Formula	Space group	System	Functional	Remark	Result
CdZnS2	P3m1	-2% biaxial strain in the (11-20) plane	Stillinger-Weber (force field)	-	energy relative to the unstrained cell 8.715 meV/atom; mean in-plane stress, positive in tension -3.218 GPa
Hf3VCN3	Amm2	+4.5% shear strain between [010] and [001]	LDA	doubtful	energy relative to the unstrained cell 10.39 meV/atom; shear stress 6.923 GPa
HfNbO8Zr2	No. 115	(110) in-plane biaxial strain of -3%	GGA-PBEsol	-	energy relative to the unstrained cell 29.04 meV/atom; mean in-plane stress, positive in tension -15.03 GPa
RuRh3Co2	C2/m	+1.2% biaxial strain in the (001) plane	SevenNet-l3i5 (machine-learned potential)	-	energy relative to the unstrained cell 4.921 meV/atom; mean in-plane stress, positive in tension 4.804 GPa